{"formula": "orthorhombic Mn₅Ga", "sg": "Cmmm", "xc": "GGA-PBEsol", "lattice parameter along the a axis [Å]": 3.817, "length of lattice vector b [Å]": 9.155, "cell parameter along the c axis [Å]": 3.816, "mass density [g/cm³]": 8.579, "average nearest-neighbor distance [Å]": 2.384, "distance from gallium to the closest atom in its first coordination shell [Å]": 2.507}
{"formula": "cubic BiTlF₆", "sg": "Fm3̄m", "xc": "HSE06", "lattice parameter along the a axis [Å]": 8.832, "mass density [g/cm³]": 5.084, "average nearest-neighbor distance [Å]": 2.176, "distance from fluorine to the closest atom in its first coordination shell [Å]": 2.165, "maximum first-shell F–neighbour separation r_max [Å]": 2.251}
{"formula": "orthorhombic CuSi", "sg": "Immm", "xc": "r²SCAN", "lattice parameter along the a axis [Å]": 2.508, "length of lattice vector b [Å]": 3.645, "cell parameter along the c axis [Å]": 12.10, "mass density [g/cm³]": 5.503, "average nearest-neighbor distance [Å]": 2.416}
{"formula": "tetragonal InGa₂Al₂P₅", "sg": "I4̄m2", "xc": "HSE06", "lattice parameter along the a axis [Å]": 5.547, "length of lattice vector b [Å]": 5.547, "cell parameter along the c axis [Å]": 27.84, "mass density [g/cm³]": 3.592, "average nearest-neighbor distance [Å]": 2.390}
{"formula": "cubic Rb₂AgRuF₆", "sg": "Fm3̄m", "xc": "r²SCAN", "lattice parameter along the a axis [Å]": 8.729, "mass density [g/cm³]": 4.932, "average nearest-neighbor distance [Å]": 2.260}
{"formula": "orthorhombic Ge₇C", "sg": "Pmm2", "xc": "r²SCAN", "lattice parameter along the a axis [Å]": 3.817, "length of lattice vector b [Å]": 7.673, "cell parameter along the c axis [Å]": 5.397, "mass density [g/cm³]": 5.468, "average nearest-neighbor distance [Å]": 2.234}
{"formula": "monoclinic CrNbN₂", "sg": "Cm", "xc": "GGA-PBEsol", "lattice parameter along the a axis [Å]": 5.005, "length of lattice vector b [Å]": 2.953, "cell parameter along the c axis [Å]": 5.424, "mass density [g/cm³]": 7.505, "average nearest-neighbor distance [Å]": 2.087, "∠(a, c) of the conventional cell [degrees]": 107.3}
{"formula": "monoclinic Hf₂TiIrO₈", "sg": "C2/m", "case": "-3% biaxial strain in the (001) plane", "xc": "r²SCAN", "lattice parameter along the a axis [Å]": 9.121, "length of lattice vector b [Å]": 6.108, "cell parameter along the c axis [Å]": 4.887, "mass density [g/cm³]": 8.845, "average nearest-neighbor distance [Å]": 1.978, "distance from iridium to the closest atom in its first coordination shell [Å]": 1.971}
{"formula": "rhombohedral BiSbAs₂", "sg": "R3m", "xc": "rev-vdW-DF2", "lattice parameter along the a axis [Å]": 4.056, "mass density [g/cm³]": 7.064, "average nearest-neighbor distance [Å]": 2.783}
{"formula": "tetragonal Ba₃Hf₂Se₇", "sg": "I4/mmm", "xc": "HSE06", "lattice parameter along the a axis [Å]": 5.181, "cell parameter along the c axis [Å]": 26.59, "mass density [g/cm³]": 6.150, "average nearest-neighbor distance [Å]": 2.793}
{"formula": "cubic Pd₇Cu", "sg": "Fm3̄m", "xc": "GGA-PBEsol", "lattice parameter along the a axis [Å]": 7.688, "mass density [g/cm³]": 11.82, "average nearest-neighbor distance [Å]": 2.718}
{"formula": "monoclinic Fe₂TeSeS₂", "sg": "Pm", "case": "+1% biaxial strain in the (100) plane", "xc": "r²SCAN", "lattice parameter along the a axis [Å]": 4.802, "length of lattice vector b [Å]": 3.599, "cell parameter along the c axis [Å]": 5.795, "mass density [g/cm³]": 6.362, "average nearest-neighbor distance [Å]": 2.324, "distance from selenium to the closest atom in its first coordination shell [Å]": 2.372}